Calculated properties

We ran r2SCAN on Al5P3Se3 in Pmm2 and found that its elastic modulus c44 is 40.3 GPa, its elastic modulus c55 is 48.8 GPa and its elastic modulus c66 is 17.4 GPa.
We ran r²SCAN+SOC on hole carriers in palladium(II) selenite in P21/m (remark: The undoped crystal's own electrons and holes change the coefficient by 10 μV/K or more up to 10¹⁸ per cm³ at 900 K, and the second set's often at heavier doping and lower temperature too. Those values hang on the gap, and on giving electrons and holes the same relaxation time. r2SCAN usually makes a gap too narrow. HSE06 gives these bands a gap of 2.80 eV) and found that its (S²σ/τ)_max at T = 300 K is 8.9 ×10¹⁰ W/(m K² s), its (S²σ/τ)_max at T = 600 K is 24 ×10¹⁰ W/(m K² s) and its (S²σ/τ)_max at T = 900 K is 34 ×10¹⁰ W/(m K² s).
When holes in LuScO3 in Pnma is calculated with r²SCAN+SOC, the S at carrier concentration 1e+18 cm⁻³ and T = 900 K is 861 μV/K, the S at carrier concentration 1e+19 cm⁻³ and T = 900 K is 663 μV/K, the S at carrier concentration 1e+20 cm⁻³ and T = 900 K is 464 μV/K and the S at carrier concentration 1e+21 cm⁻³ and T = 900 K is 267 μV/K.
When AgZn3InS5 in P1 is calculated with r2SCAN (remark: signs depend on the cell's orientation), the r43 is -0.10 pm/V, the r12 is -0.05 pm/V, the r61 is -0.03 pm/V, the r41 is -0.02 pm/V, the r63 is -0.01 pm/V and the r52 is 0.01 pm/V.
When BaCu3O4 in Cmmm (at 300 K) is calculated with r2SCAN, the median group velocity of heat-carrying phonons along the direction of highest thermal conductivity is 2.5 km/s and the median phonon scattering time for heat-carrying modes in the direction of best heat conduction is 2.3 ps.
When free carriers (electrons) in Ag2Al2SeS3 in C2 is calculated with r²SCAN+SOC, the S at carrier concentration 1e+18 cm⁻³ and T = 300 K is -304 μV/K, the S at carrier concentration 1e+19 cm⁻³ and T = 300 K is -129 μV/K and the S at carrier concentration 1e+20 cm⁻³ and T = 300 K is -34 μV/K.
When YSn2 in Cmcm is calculated with r2SCAN, the a-axis resistivity at 300 K is 22 μΩ cm, the ρ_b(300 K) is 31 μΩ cm and the c-axis resistivity at 300 K is 15 μΩ cm.
When In2AlSb3 in I-4m2 is calculated with r²SCAN+SOC (remark: The undoped crystal's own electrons and holes change the coefficient by 10 μV/K or more up to 10¹⁹ per cm³ at 900 K, and the second set's often at heavier doping and lower temperature too. Those values hang on the gap, and on giving electrons and holes the same relaxation time. r2SCAN usually makes a gap too narrow. HSE06 gives these bands a gap of 0.70 eV), the thermopower S (undoped, T = 300 K) is -608 μV/K, the thermopower S (undoped, T = 600 K) is -323 μV/K and the thermopower S (undoped, T = 900 K) is -243 μV/K.
We ran r2SCAN on CaMnGe in P4/nmm (absolute temperature 600 K) and found that its cubic anharmonicity of the forces at classical thermal amplitudes as a percentage of the harmonic term is 25, its four-phonon share of heat-carrying phonon scattering in per cent is 16 and its tunnelling contribution as a percentage of thermal conductivity is 4.
We ran HSE06+SOC on holes in LaH3 in Fm-3m and found that its (S²σ/τ)_max at T = 300 K is 2.2 ×10¹⁰ W/(m K² s), its (S²σ/τ)_max at T = 600 K is 5.9 ×10¹⁰ W/(m K² s) and its (S²σ/τ)_max at T = 900 K is 10 ×10¹⁰ W/(m K² s).
When Ti2TeSe6 in C2/m (absolute temperature 300 K) is calculated with r²SCAN+rVV10, the median velocity of phonons carrying heat along the worst-conducting direction is 1.6 km/s and the median lifetime of phonons carrying heat along the worst-conducting direction is 44 ps.
When Cu2AlCrO4 in P-3m1 is calculated with r²SCAN+U, the formation energy is -2.04 eV atom⁻¹.